Simulation summary

ωB97M-V//r2SCAN+rVV10 with a CCSD(T) cluster correction run on α-cristobalite SiO2(101) with 4.9 F per nm², etch step (*O)2SiF2 + HF(g) + H2O(g) → (*O)SiF3 + *OH + H2O(g) (HF breaking the Si-O back bond, with H2O as the proton's relay; once the site has reacted with 1 HF), 1.63 nm² cell (remark: not checked against measurements) finished: pre-reaction coadsorption energy of both molecules, negative when bound = -0.78 eV, net reaction energy including product desorption, relative to the separated reactants = -0.19 eV, reaction energy to the adsorbed products, referenced to the separated reactants, excluding desorption = -0.64 eV
RPBE//r2SCAN+rVV10 run on β-Si3N4(0001) passivated by 6.0 NH2 and 6.0 NH per nm², etch step (*N)2(*NH)Si(NH2) + HF(g) + NH3(g) → (*N)2SiF(NH2)···*NH2 + NH3(g) (HF adding across the Si-N back bond (to *NH), with NH3 as the proton's relay), periodic surface cell, 1.50 nm² in area (remark: not checked against measurements) finished: pre-reaction coadsorption energy of both molecules, negative when bound = -0.63 eV, net reaction energy including product desorption, relative to the separated reactants = 0.87 eV, reaction energy to the adsorbed products, referenced to the separated reactants, excluding desorption = 0.83 eV, reaction energy of the product desorption step = 0.03 eV
ωB97M-V//r2SCAN+rVV10 run on Si(111) with one H on each top Si atom, etch step (*Si)3SiH + HF(g) + HF(g) → (*Si)3SiF + HF(g) + H2(g) (HF replacing H, with a second HF as the proton's relay), periodic surface cell, 1.15 nm² in area (remark: not checked against measurements) finished: pre-reaction coadsorption energy of both molecules, negative when bound = -0.44 eV, net reaction energy including product desorption, relative to the separated reactants = -0.94 eV, reaction energy to the adsorbed products, referenced to the separated reactants, excluding desorption = -1.25 eV, total desorption energy of both gaseous products = 0.32 eV
r2SCAN+rVV10 run on hydroxylated monoclinic HfO2(-111), with 2.3 terminal OH and 2.3 bridging OH per nm², etch step *Hf + *OH + HF(g) + NH3(g) → *Hf-F + H2O(g) + NH3(g) (HF turning OH into H2O, with NH3 as the proton's relay), 1.31 nm² cell (remark: not checked against measurements) finished: pre-reaction coadsorption energy of both molecules, negative when bound = -2.09 eV, net reaction energy including product desorption, relative to the separated reactants = -0.56 eV, reaction energy to the adsorbed products, referenced to the separated reactants, excluding desorption = -2.54 eV, total desorption energy of both gaseous products = 1.98 eV
r2SCAN+rVV10 run on Si0.5Ge0.5(100)-(2×1), with one H on each dimer atom, etch step (*Ge)(*GeH)(*Si)SiF + HF(g) + H2O(g) → (*GeH)(*Si)SiF2 + *GeH + H2O(g) (HF breaking the Si-Ge back bond, with H2O as the proton's relay), at the Si that starts bonded to F at 1.61, Si at 2.36, Ge at 2.39 and Ge at 2.46 Å, whose 2.39 Å bond breaks, 1.22 nm² cell (remark: not checked against measurements; one random arrangement of the alloy) finished: ΔE_ads of the co-adsorbed reactant pair (negative if favorable) = -0.92 eV, energy of the separated products relative to the separated reactants = -0.71 eV, E(adsorbed products) − E(separated reactants) = -1.07 eV, energy required to desorb the volatile reaction product = 0.37 eV
RPBE//r2SCAN+rVV10 run on Ge(100)-2×1 with the dangling bond of every dimer atom saturated by one H, etch step (*Ge)2(*GeH)GeF + HF(g) + NH3(g) → (*Ge)(*GeH)GeF2 + *GeH + NH3(g) (HF breaking the Ge-Ge back bond, with NH3 as the proton's relay), simulation box with 1.28 nm² in-plane area (remark: not checked against measurements) finished: ΔE_ads of the co-adsorbed reactant pair (negative if favorable) = -0.37 eV, energy of the separated products relative to the separated reactants = 0.41 eV, E(adsorbed products) − E(separated reactants) = 0.55 eV, energy required to desorb the volatile reaction product = -0.14 eV